DFT results

The (10-11) surface of Pd2NiGe4 (R-3m) (9.9 Å film) was studied in r2SCAN+rVV10, where its work function equals 4.7 eV.

Within DFT-r2SCAN, a (11-20)-oriented rhombohedral Mo3Ti2 surface (No. 166) (t_film = 11.0 Å) is found to have a work function of 4.6 eV.